First-principles data

| Formula | Space group | Theory | Colour parameter L* | a* | Color parameter b* | CIELAB chroma C* |
|---|---|---|---|---|---|---|
| Pt2Ge3 | P63/mmc | r²SCAN | 81 | 2 | -1 | 2 |
| Cu2V3 | I4/mmm, No. 139 | r²SCAN | 80 | 1 | 0.00 | 1 |
| Ni5SrSb3 | Cmcm, No. 63 | r²SCAN | 78 | -2 | 16 | 16 |
| Au4Cu5Pd | P4/mmm, No. 123 | r²SCAN | 84 | 1 | 9 | 9 |
| AlPt5Sc4 | P4/mmm, No. 123 | r²SCAN | 79 | -4 | 24 | 24 |
| Zn2Y3 | P4/mmm, No. 123 | r²SCAN | 75 | 0.00 | -1 | 1 |
| Al2YbGe2 | P-3m1, No. 164 | r²SCAN | 71 | 2 | -6 | 6 |
| Y4CPS2 | P2/m, No. 10 | r²SCAN | 60 | -4 | 3 | 5 |
| FeIr2Si | P4/mmm, No. 123 | r²SCAN | 77 | 0.00 | 1 | 1 |
| Ga3NiCa3 | C2/m, No. 12 | r²SCAN | 82 | -1 | 7 | 7 |
| Sc3NbNi8 | R3m | r²SCAN | 84 | 4 | 7 | 8 |
| MnCrS4 | P2/m | r2SCAN+rVV10 | 65 | 0.00 | -6 | 6 |